Relaxed structures from a DFT study of randomly placed Cl atoms on Ni sites in Ni2Al3 (P-3m1); 6.0 per 100 lattice sites, or 15% of the Ni sites

They can include metastable forms, forms that only their symmetry keeps from distorting, and reference structures, such as a clean host or a free molecule. Many lattices were held, and may come from another functional. Learned potentials proposed many of the starting structures, and made any amorphous part.

A periodic cell (120 Al, 12 Cl and 68 Ni atoms), relaxed in PBEsol with the lattice free:
200
Lattice="-5.9852 10.553 4.9793 12.441 7.1855 0.2624 -2.235 3.3238 -14.8191" pbc="T T T"
Ni 1.839 5.633 -14.198
Ni 8.159 9.32 -13.881
Al -0.254 4.427 -13.273
Al 1.079 7.5 -13.068
Al 6.266 8.128 -12.882
Al 8.115 11.641 -12.894
Al 4.129 11.748 -12.832
Cl 2.749 9.055 -12.432
Al 1.834 5.093 -11.909
Al -2.222 5.314 -11.78
Al -4.496 9.391 -11.688
Al 0.03 9.408 -11.538
Al 8.213 9.352 -11.397
Al 2.085 12.841 -11.392
Al 6.069 12.773 -11.4
Al 4.553 9.528 -11.202
Cl -2.399 7.787 -11.077
Ni -0.154 4.511 -10.728
Ni -4.076 11.544 -10.625
Ni 0.091 11.623 -10.537
Cl 2.699 6.686 -10.436
Ni 8.175 11.652 -10.436
Ni 6.121 15.244 -10.374
Ni 6.245 8.193 -10.345
Ni 4.158 11.702 -10.343
Ni 2.085 15.21 -10.338
Ni 4.189 18.73 -10.329
Al 0.28 6.913 -9.997
Al -4.108 13.898 -9.975
Al 7.953 13.913 -10.008
Al -1.955 10.57 -9.855
Al 10.25 10.512 -9.77
Al 0.044 14.005 -9.784
Al 4.103 14.055 -9.728
Al 2.145 17.543 -9.7
Al 2.139 10.554 -9.626
Al 6.214 17.578 -9.642
Al 6.234 10.591 -9.545
Ni -6.156 12.667 -9.2
Ni -2.047 12.822 -9.169
Al 4.475 7.157 -9.099
Ni 0.053 9.277 -9.122
Ni 2.106 12.904 -8.975
Ni 0.048 16.413 -8.968
Ni 8.291 9.456 -8.919
Ni 6.158 12.902 -8.88
Ni 4.187 16.408 -8.903
Ni 4.239 9.462 -8.811
Cl -2.315 6.099 -8.633
Cl -3.82 8.752 -8.634
Al -0.147 4.488 -8.28
Al -4.117 11.829 -8.161
Al -1.9 15.146 -8.176
Al 0.086 11.726 -8.125
Al 2.163 8.497 -7.969
Al -1.697 8.228 -7.948
Al 8.041 11.635 -7.859
Al 4.146 11.769 -7.898
Al 5.933 15.123 -7.874
Al 2.125 15.256 -7.929
Al 4.191 18.733 -7.904
Cl 2.452 4.636 -7.841
Al 6.376 8.48 -7.835
Al -0.138 2.248 -6.708
Al 1.381 6.209 -6.683
Al -6.222 12.715 -6.72
Al -2.043 12.78 -6.736
Al -0.016 9.409 -6.623
Al 6.657 6.175 -6.531
Al 2.203 12.955 -6.489
Al 0.081 16.438 -6.479
Al -2.217 5.793 -6.384
Al -4.231 9.239 -6.446
Al 8.373 9.43 -6.373
Al 4.311 9.472 -6.363
Al 6.237 12.945 -6.389
Al 4.16 16.453 -6.41
Cl 4.782 4.882 -6.023
Ni -0.04 11.682 -5.781
Ni -1.978 15.037 -5.777
Ni -0.174 4.655 -5.736
Ni -4.152 11.544 -5.75
Ni -2.134 8.147 -5.615
Ni 1.894 8.162 -5.606
Ni 2.168 15.25 -5.452
Ni 6.231 8.265 -5.367
Ni 10.349 8.302 -5.419
Al 1.991 10.495 -5.416
Ni 4.213 11.796 -5.439
Ni 8.274 11.796 -5.413
Ni 6.228 15.287 -5.434
Ni 4.262 18.759 -5.417
Al 0.126 13.989 -5.27
Al -2.143 10.47 -5.078
Al -4.116 13.821 -5.092
Al 1.908 3.49 -4.973
Al 3.973 7.273 -4.851
Al -0.256 6.959 -4.847
Al 8.325 7.155 -4.673
Al 6.247 10.612 -4.725
Al 10.316 10.623 -4.661
Al 4.183 14.113 -4.694
Al 8.254 14.146 -4.663
Al 2.267 17.627 -4.688
Al 6.262 17.635 -4.674
Ni -0.089 2.308 -4.27
Ni -0.154 9.306 -4.257
Ni -2.044 12.803 -4.298
Ni 1.872 5.852 -4.246
Ni -6.161 12.803 -4.239
Ni -2.177 5.757 -4.083
Ni -4.137 9.312 -4.122
Ni 8.329 9.484 -3.958
Ni 6.288 13.009 -3.988
Ni 0.328 16.326 -4.027
Ni 4.296 16.469 -3.974
Al -0.226 11.553 -3.523
Cl 2.745 11.042 -3.384
Al -0.101 4.611 -3.252
Cl 5.675 5.569 -3.251
Al -4.179 11.64 -3.265
Al -1.319 14.861 -3.338
Al -2.251 8.028 -3.193
Al 1.444 7.996 -3.2
Al 3.564 4.484 -3.116
Al 10.335 8.326 -2.965
Al 2.384 15.371 -2.993
Al 6.462 8.508 -2.903
Al 8.269 11.79 -2.933
Al 6.303 15.349 -2.941
Al 4.288 18.791 -2.946
Al 4.75 11.899 -2.765
Cl 3.617 8.127 -2.416
Cl 0.755 12.954 -2.049
Al -0.691 9.624 -1.896
Al -0.092 2.281 -1.803
Al -2.084 12.35 -1.777
Al -2.072 5.811 -1.678
Al 1.865 5.814 -1.677
Al -4.04 9.393 -1.673
Al 8.423 9.543 -1.427
Al 6.534 13.163 -1.362
Al 4.376 16.529 -1.431
Al 4.728 9.773 -1.267
Al 2.915 13.315 -1.347
Cl 1.452 9.888 -1.088
Al 6.227 5.981 -0.943
Ni -0.068 4.64 -0.833
Ni -2.012 8.189 -0.659
Ni -4.062 11.72 -0.699
Ni 3.944 4.704 -0.642
Ni 10.395 8.336 -0.493
Al 1.958 3.428 -0.368
Ni 6.376 8.328 -0.423
Ni 8.4 11.87 -0.429
Ni 2.405 15.398 -0.379
Ni 6.421 15.402 -0.42
Ni 4.469 11.924 -0.323
Al 0.035 7.062 0.032
Al -6.05 10.533 0.048
Al -3.986 7.047 0.129
Al 4.125 7.123 0.182
Al 8.362 7.138 0.236
Al -1.98 10.57 0.253
Al 10.397 10.668 0.278
Al 0.362 14.009 0.318
Al 6.453 10.728 0.458
Al 4.498 14.274 0.507
Ni -0.004 2.307 0.651
Ni -1.989 5.843 0.745
Al 2.471 10.809 0.735
Ni -1.945 12.909 0.734
Ni 2.003 5.914 0.779
Ni -4.009 9.387 0.753
Ni 0.144 9.425 0.79
Ni 4.388 9.464 1.041
Ni 8.4 9.481 0.982
Ni 6.454 13.062 1.049
Ni 4.362 16.586 1.036
Ni 2.43 13.124 1.054
Al 0.039 4.638 1.455
Al -1.857 8.278 1.747
Al -4.025 11.741 1.74
Al 2.227 8.277 1.75
Al 0.154 11.8 1.755
Al 8.429 11.809 2.008
Al 6.451 15.445 2.047
Al 4.484 11.938 2.101
Al 2.529 15.33 2.095
Al -3.94 9.369 3.191
Al 0.245 9.465 3.217
Al -1.868 12.845 3.201
Al 2.269 12.983 3.427
Al 6.432 13.112 3.482
Al 4.418 16.589 3.506
Ni -3.949 11.668 4.156
Ni 0.195 11.778 4.234
Ni 2.287 15.348 4.497
Al 0.134 14.092 4.954
Al 6.451 17.711 5.176

A periodic cell (120 Al, 12 Cl and 68 Ni atoms), relaxed in PBEsol with the lattice free:
200
Lattice="4.066 -6.9752 9.9291 -12.2691 -7.0136 0.0022 6.1833 -10.6017 -10.0635" pbc="T T T"
Al 6.139 -10.644 -10.028
Al 0.139 -14.118 -9.914
Ni 4.142 -11.778 -9.346
Cl -2.439 -15.013 -8.8
Al -4.406 -16.621 -8.291
Al 2.208 -12.923 -8.333
Al 4.11 -9.498 -8.294
Al -4.003 -18.896 -6.961
Al -6.184 -15.148 -6.876
Al 0.074 -12.233 -6.891
Al 4.19 -11.803 -6.869
Al 1.982 -15.223 -6.747
Al -2.028 -15.223 -6.45
Cl 0.228 -9.873 -6.303
Ni 0.005 -16.505 -5.954
Ni 6.292 -12.989 -5.956
Ni -4.129 -16.465 -5.946
Ni -6.169 -12.874 -5.774
Ni -2.08 -12.87 -5.817
Ni 2.12 -12.947 -5.844
Ni 4.161 -9.282 -5.846
Al 4.215 -14.129 -5.5
Al 6.16 -10.594 -5.499
Al -2.056 -17.683 -5.428
Al -4.167 -14.085 -5.306
Al 2.394 -10.65 -5.162
Al -2.228 -10.567 -5.14
Al 0.013 -14.128 -5.05
Al -8.14 -13.998 -5.022
Al 0.034 -7.051 -5.03
Ni -4.098 -18.76 -4.524
Ni 0.066 -18.677 -4.378
Ni -6.125 -15.273 -4.398
Ni 6.183 -15.22 -4.393
Ni -4.095 -11.825 -4.308
Ni -8.163 -11.708 -4.293
Ni -2.051 -8.246 -4.329
Ni 2.164 -8.241 -4.273
Al -1.894 -19.934 -3.778
Cl -0.137 -11.143 -3.7
Cl 4.511 -11.855 -3.627
Al -4.453 -16.633 -3.456
Al 0.024 -16.399 -3.462
Cl 2.462 -15.602 -3.522
Cl -2.41 -15.524 -3.51
Al 6.521 -13.105 -3.353
Al 1.84 -12.947 -3.378
Al 4.546 -16.583 -3.34
Al -6.137 -12.932 -3.311
Al -2.138 -12.909 -3.316
Al -8.149 -9.379 -3.303
Al -4.191 -9.445 -3.335
Al 4.188 -9.128 -3.276
Al 2.113 -5.929 -3.288
Al 0.107 -8.883 -3.147
Al -2.182 -22.289 -1.886
Al 4.31 -18.733 -1.856
Al -0.018 -18.555 -1.868
Al -2.135 -8.681 -1.906
Al -6.018 -15.23 -1.793
Al 6.164 -15.209 -1.754
Al -4.116 -11.758 -1.832
Al -8.171 -11.669 -1.849
Al -10.22 -8.449 -1.827
Al -6.18 -8.29 -1.83
Al 0.305 -4.521 -1.834
Cl -2.467 -19.621 -1.675
Al -4.457 -18.524 -1.724
Al 2.177 -8.201 -1.71
Cl 2.031 -20.356 -1.474
Al 1.87 -15.169 -1.455
Al -0.069 -11.754 -1.511
Al 4.135 -11.71 -1.484
Al -1.975 -15.216 -1.395
Cl -2.031 -6.304 -1.319
Ni 4.141 -16.493 -0.881
Ni 2.021 -12.87 -0.864
Ni -0.029 -16.431 -0.782
Ni 8.207 -16.336 -0.837
Ni -6.101 -12.889 -0.834
Ni -2.052 -12.9 -0.794
Ni -4.153 -9.453 -0.847
Ni -8.181 -9.367 -0.807
Ni 4.189 -9.383 -0.84
Ni -6.083 -5.842 -0.785
Ni 2.108 -5.769 -0.83
Ni 0.013 -2.334 -0.771
Ni -4.123 -16.394 -0.675
Ni 6.163 -12.913 -0.72
Ni -0.04 -9.348 -0.728
Al -8.106 -14.016 -0.281
Al 2.048 -10.508 -0.254
Al -6.178 -10.592 -0.152
Al -4.223 -7.133 -0.233
Al 6.197 -17.574 -0.07
Al 4.099 -14.052 -0.06
Al -2.081 -10.56 -0.058
Al 0.233 -7.063 -0.088
Al -2.007 -3.475 -0.051
Al -0.525 -20.776 0.041
Al 2.064 -17.522 -0.016
Al -4.113 -14.046 -0.02
Al -10.18 -10.494 -0.008
Al 6.108 -10.511 0.033
Al -8.087 -7.122 0.027
Al -2.135 -17.496 0.217
Al -0.009 -14.023 0.172
Al 8.11 -14.033 0.217
Ni -2.151 -22.301 0.61
Ni 4.115 -18.789 0.625
Ni -8.174 -11.758 0.632
Ni -4.078 -11.713 0.629
Ni -6.116 -8.261 0.646
Ni -0.039 -18.595 0.668
Ni -6.175 -15.188 0.68
Ni 6.104 -15.23 0.702
Ni -10.191 -8.171 0.654
Ni -4.081 -4.657 0.705
Ni 0.083 -4.71 0.694
Ni -4.222 -18.655 0.796
Ni -2.08 -15.157 0.847
Ni 2.087 -15.193 0.813
Ni 0.025 -11.642 0.782
Ni 4.027 -11.637 0.798
Cl -2.356 -7.524 1.27
Al 4.13 -16.406 1.426
Cl 2.324 -8.116 1.441
Al -6.136 -12.867 1.626
Al -8.145 -9.453 1.629
Al -4.313 -9.536 1.642
Al -2.243 -19.75 1.73
Al 1.947 -19.497 1.716
Al -0.021 -16.374 1.716
Al -2.033 -12.837 1.706
Al 2.065 -12.777 1.666
Al 6.024 -12.786 1.72
Al -0.025 -9.474 1.728
Al -5.883 -5.993 1.701
Al 2.125 -5.57 1.727
Al 0.026 -2.385 1.682
Al -4.171 -16.327 1.767
Al 4.345 -9.448 1.781
Al -2.023 -5.298 1.879
Al -0.146 -18.701 3.148
Al 6.406 -15.025 3.105
Al -4.053 -11.787 3.108
Al -6.154 -8.238 3.139
Al -4.21 -18.662 3.224
Al -2.078 -15.193 3.208
Al -6.122 -15.148 3.227
Al 1.836 -15.081 3.159
Al -8.093 -11.759 3.178
Al 0.023 -11.755 3.22
Al 0.143 -4.725 3.221
Al 4.05 -11.675 3.257
Al -1.981 -8.246 3.415
Al 2.103 -8.196 3.59
Ni -8.153 -9.415 4.018
Ni -4.037 -9.41 4.008
Ni -6.105 -12.861 4.071
Ni 2.059 -12.884 4.101
Ni -0.075 -16.354 4.159
Ni -4.117 -16.349 4.219
Ni -2.023 -12.868 4.165
Ni 6.082 -12.874 4.205
Ni 0.021 -9.35 4.171
Ni -1.936 -5.887 4.206
Ni 4.134 -9.348 4.257
Ni 2.118 -5.833 4.254
Al -4.077 -7.031 4.625
Al -6.081 -10.514 4.798
Al -2.08 -17.557 4.892
Al -4.061 -14.029 4.927
Al -0.004 -14.046 4.89
Al -10.17 -10.533 4.87
Al 0.06 -6.99 4.872
Al -8.142 -14.008 4.979
Al -1.995 -10.557 4.965
Al 2.069 -10.515 4.967
Al 6.126 -10.515 5.002
Ni -4.043 -11.675 5.493
Ni -2.058 -15.231 5.625
Ni -6.126 -15.158 5.695
Ni -8.128 -11.667 5.701
Ni 0.05 -11.677 5.673
Ni 4.084 -11.691 5.695
Ni -2.043 -8.162 5.751
Ni 2.052 -8.121 5.834
Al -4.106 -9.288 6.327
Al 2.067 -12.863 6.397
Al -6.087 -12.813 6.377
Al -1.797 -13.041 6.564
Al 0.051 -9.28 6.652
Al 4.014 -9.279 6.674
Al 1.952 -5.78 6.704
Al -3.62 -11.829 7.772
Al -0.251 -11.484 8.117
Al 2.011 -8.087 8.225
Cl -5.627 -12.54 8.603
Ni -0.003 -9.328 9.18

A periodic cell (120 Al, 12 Cl and 68 Ni atoms), relaxed in PBEsol with the lattice free:
200
Lattice="4.0754 -7.1953 10.0551 10.0452 -3.4138 -9.8635 10.1792 10.645 4.9257" pbc="T T T"
Al 10.052 -3.389 -9.758
Al 12.111 -2.247 -8.152
Al 10.048 -1.411 -6.665
Al 12.013 -4.575 -6.588
Ni 8.045 -2.275 -5.62
Ni 12.044 -2.306 -5.608
Ni 14.245 1.039 -5.567
Al 14.045 -3.525 -4.861
Al 18.167 3.708 -4.893
Al 12.072 -6.974 -4.832
Al 10.04 -3.509 -4.771
Al 12.122 -0.048 -4.792
Al 7.966 -0.048 -4.711
Al 16.23 -0.11 -4.553
Ni 5.97 -1.191 -4.2
Al 14.255 3.218 -4.24
Ni 18.17 6.068 -4.229
Ni 12.053 -4.664 -4.13
Ni 10.048 -1.193 -4.132
Ni 14.124 -1.204 -4.102
Ni 16.283 2.226 -3.967
Ni 12.106 2.354 -3.983
Al 10.012 -5.863 -3.15
Al 20.194 4.925 -3.156
Al 14.063 -5.873 -3.081
Al 8.019 -2.399 -3.143
Al 12.092 -2.359 -3.123
Al 10.394 0.929 -3.059
Al 16.579 4.637 -3.052
Al 15.911 -2.493 -3.033
Al 14.106 0.978 -3.014
Al 18.316 1.578 -3.032
Al 8.044 -4.71 -1.673
Al 12.017 -4.706 -1.688
Al 18.282 6.138 -1.687
Al 10.056 -1.279 -1.631
Al 6.043 -1.243 -1.643
Al 14.055 -1.163 -1.604
Al 8.069 1.845 -1.571
Al 12.177 2.383 -1.601
Al 16.067 2.43 -1.611
Al 18.133 -1.071 -1.467
Al 14.151 5.986 -1.529
Al 16.136 -4.739 -1.431
Ni 12.072 4.817 -0.884
Ni 6.02 1.175 -0.809
Ni 10.036 -5.868 -0.663
Ni 14.019 -5.902 -0.695
Ni 3.95 -2.385 -0.703
Ni 8.111 -2.415 -0.673
Ni 12.076 -2.344 -0.658
Ni 16.153 -2.231 -0.696
Ni 10.114 1.147 -0.728
Ni 18.217 1.309 -0.684
Ni 16.172 4.819 -0.705
Ni 20.242 4.861 -0.669
Ni 14.111 1.232 -0.599
Al 3.979 0.002 -0.238
Al 14.091 -3.505 -0.145
Al 10.097 3.523 -0.082
Al 18.213 3.685 -0.086
Al 12.002 -7.08 -0.048
Al 6.076 -3.496 0.016
Al 16.173 0.194 -0.041
Al 16.21 7.164 -0.016
Al 10.095 -3.567 0.062
Al 18.133 -3.442 0.124
Al 8.039 -0.141 0.091
Al 12.112 -0.001 0.064
Al 14.15 3.633 0.055
Al 12.187 7.22 0.056
Ni 12.065 -4.704 0.749
Ni 4.01 2.315 0.721
Ni 10.139 6.027 0.7
Ni 18.191 5.975 0.749
Ni 8.043 -4.691 0.813
Ni 10.055 -1.214 0.839
Ni 2.052 -1.143 0.761
Ni 14.174 -1.107 0.797
Ni 18.251 -0.961 0.807
Ni 8.038 2.26 0.79
Ni 12.118 2.392 0.846
Ni 16.179 2.508 0.77
Ni 20.233 2.503 0.774
Ni 14.208 6.012 0.801
Ni 14.115 -8.237 0.916
Al 12.085 4.791 1.371
Al 10.103 1.165 1.536
Al 13.737 -6.08 1.64
Al 16.212 -1.83 1.624
Cl 5.942 -1.091 1.552
Al 12.203 -2.296 1.71
Al 20.289 -1.769 1.658
Al 6 1.352 1.729
Al 18.176 1.561 1.71
Al 14.152 8.387 1.714
Al 10.027 -5.99 1.798
Al 14.243 1.315 1.779
Al 22.229 1.355 1.824
Al 8.617 4.446 1.85
Al 16.23 4.784 1.752
Al 12.041 -9.414 1.867
Al 8.25 -2.555 1.855
Al 3.81 -2.474 1.875
Cl 15.38 -4.474 2.072
Al 18.402 -0.562 3.117
Al 11.679 -4.452 3.161
Al 14.067 -0.922 3.234
Al 14.452 6.134 3.214
Al 9.923 6.227 3.181
Al 12.13 9.494 3.204
Al 10.141 -1.469 3.297
Al 4.048 2.163 3.308
Al 12.26 2.397 3.269
Al 7.724 2.487 3.291
Al 16.166 2.519 3.295
Al 20.21 2.462 3.275
Al 10.143 -8.261 3.393
Al 8.09 -4.806 3.358
Cl 20.069 -3.013 3.509
Cl 12.316 4.992 3.512
Al 6.235 5.31 3.531
Cl 17.084 -2.568 3.64
Al 6.07 -1.328 3.703
Cl 9.659 1.136 3.716
Cl 13.468 -5.846 3.923
Al 16.598 -4.856 3.867
Ni 12.238 -2.238 4.141
Ni 10.137 8.325 4.225
Ni 8.118 -2.479 4.323
Ni 4.029 -2.432 4.336
Ni 14.166 1.344 4.266
Ni 18.216 1.34 4.335
Ni 22.322 1.269 4.34
Ni 8.335 4.729 4.292
Ni 16.186 4.797 4.277
Ni 6.083 -5.955 4.355
Ni 10.081 -5.946 4.377
Ni 6.069 1.057 4.367
Al 14.406 -3.328 4.935
Al 12.207 0.103 4.917
Al 20.327 0.104 4.929
Al 16.18 0.184 4.94
Al 8.073 -7.167 4.999
Al 18.216 3.65 4.958
Al 6.074 -3.647 5.116
Al 10.425 3.773 5.055
Al 12.156 7.162 5.081
Al 10.134 -3.627 5.161
Al 8.018 -0.234 5.186
Al 14.27 3.65 5.23
Ni 4.049 -4.759 5.78
Ni 8.098 -4.813 5.817
Ni 10.111 -1.29 5.796
Ni 14.301 -1.076 5.762
Ni 12.263 2.415 5.753
Ni 16.262 2.444 5.784
Ni 20.234 2.382 5.757
Ni 10.153 6.037 5.775
Ni 14.311 6.037 5.787
Ni 6.038 -1.306 5.972
Cl 18.413 -1.601 6.179
Cl 8.787 2.166 6.279
Cl 12.644 -4.343 6.524
Al 12.228 -1.955 6.499
Al 14.214 1.283 6.742
Al 12.285 4.842 6.732
Al 9.887 -6.15 6.833
Al 6.078 -6.002 6.817
Al 8.047 -2.554 6.821
Al 18.26 1.471 6.814
Al 16.29 4.769 6.773
Al 15.97 -2.565 6.857
Al 10.716 0.908 6.894
Al 9.744 -1.086 8.231
Al 14.46 -0.926 8.233
Al 12.304 2.522 8.243
Al 10.298 6.002 8.208
Al 4.064 -4.845 8.256
Al 8.017 -4.812 8.295
Al 16.207 2.385 8.266
Al 14.303 5.894 8.265
Cl 11.887 -2.282 8.695
Ni 18.259 1.123 9.238
Ni 10.21 1.165 9.23
Ni 12.257 4.773 9.236
Ni 6.042 -6.006 9.311
Ni 8.081 -2.477 9.342
Ni 14.263 1.22 9.262
Al 10.227 3.633 9.728
Al 10.066 -3.772 9.883
Al 6.031 -3.665 9.896
Al 12.265 0.178 9.997
Al 14.258 3.57 10.022
Ni 12.265 2.448 10.727
Ni 16.257 2.355 10.726
Cl 10.633 -1.686 11.311
Al 14.292 1.205 11.711
Al 8.108 -2.73 11.812
Al 12.447 2.489 13.206
